Computed values

When a Pca2_1 ZrO<sub>2</sub> (101) slab in vacuum (8 cation layers) (polar axis c, with 3 × (O replaced by NH) on each face per 37 Å² cell) is calculated with r²SCAN+rVV10 (remark: not checked against measurements; it may have no barrier to the lower form; only metastable), the cation layer 7–8 spacing (numbering from the +P face) is 1.617 angstrom.